Compound; Symmetry; Theory; Electron occupation of the 5d subshell per tantalum atom; Occupied Ta 5d band centre relative to EF [eV]; Electron occupation of the 3d subshell per manganese atom; Occupied Mn 3d band centre relative to EF [eV]; Electron occupation of the 3p subshell per aluminum atom; Occupied Al 3p band centre relative to EF [eV]
Ta6MnAl6; R-3m, #166; r2SCAN; 4.1; -2.17; 5.8; -2.49; 2.4; -3.93